DFT results

r2SCAN+rVV10 predicts that BiSbI2 (C2/m) has a formation energy per atom of -0.3 eV per atom. r²SCAN predicts that Re2Al3Ge (P4mm) has a formation energy per atom of -0.3 eV per atom. r2SCAN+rVV10 gives Li2Na5P5O16 (C2/c, No. 15) a formation energy per atom of -2.4 eV per atom. r²SCAN gives Tc2PaSb (Fm-3m, No. 225) a formation energy per atom of -0.2 eV per atom. r²SCAN gives Na3MoO4Cl (P4/nmm) a formation energy per atom of -2.2 eV per atom. DFT-LDA predicts that Cu2BaAs2 (I4/mmm, No. 139) has a formation energy per atom of -0.6 eV per atom. r²SCAN gives Hf2Cu2In (P4/mbm) a formation energy per atom of -0.3 eV per atom. r²SCAN predicts that CoLiKH5 (Amm2, No. 38) has a formation energy per atom of -0.3 eV per atom.